Simulation summary

WBe₆Al₂C₆ (space group R-3) by DFT-r2SCAN → calculated band gap 0.00 eV
KNaAu2O4 (space group C2/m) by r2SCAN+rVV10 → bulk modulus 68 GPa
Os₂Ir₄Be₄Si₅ (space group Fmmm) by DFT-r2SCAN → formation energy -0.44 eV per atom
Bi₂O₂S (space group Pnnm) by DFT-HSE06 → volume 17.9 Å³ per atom
NaBiS₂ (space group I4₁/amd) by DFT-r2SCAN → density 5.26 g/cm³, energy above competing phases 24 meV/atom, cohesive energy 3.17 eV/atom
Cu₂CdO₂ (space group P4₁2₁2) by DFT-r2SCAN → net magnetic moment 0.00 μB per atom
TcO2 (space group P21/c) by DFT-r2SCAN → calculated least direct gap 0.54 eV
Cs₂CoBr₄ (space group Pnma) by r2SCAN+U+rVV10 → spin polarisation of a current along its best direction 0.0 %, largest altermagnetic splitting 0.00 eV, mean altermagnetic splitting 0.000 eV, lead of the best altermagnetic order over the best other -1.1 meV per magnetic atom